Simulation summary

Ge-I, In-vacancy pair (InGe–VGe), at the measured lattice, charge 0, spin 1/2, about C2h symmetry, nucleus: Ge with 4 Ge at 2.45 to 2.46 Å, 6.34 Å from the atom with the most spin, mean of 2 alike | r²SCAN on HSE06 geometries (remark: probably depends on the cell's size; sensitive to the k-mesh) | net spin on the atom (in its Voronoi cell): 0.006 electrons